First-principles data

crystal & case & method & remark & NQCC C_Q for ¹⁷O [MHz] \\
\hline
InGaZnO$_{4}$ quenched into the amorphous state at 3 K ps⁻¹ & O atom (bonded to 2 In, 1 Ga and 1 Zn; 3.22 Å from the defect) at interstitial H (charge -1; as a hydroxyl; nearest metals Ga at 2.4 Å, In at 2.5 Å, In at 2.8 Å, In at 3.2 Å and Zn at 3.3 Å) & LAK on r2SCAN geometries & such values missed their lab check; a learned potential made the glass; it may ionize in a larger cell; metals trap two of the electrons, and in HSE06 such forms are almost never as stable as charge +1; includes a lasting rearrangement of the glass; the sign means little, as η is near 1 & 1.84 \\